Computed values

Crystal  Symmetry  Method  Remark  Energy of mixing from SrNiO3 and SrNiS3 in the P63/mmc structure [meV/atom]
SrNiSO2  Cmcm  PBEsol  doubtful: the cell and its end members may not have kept one structure  108.6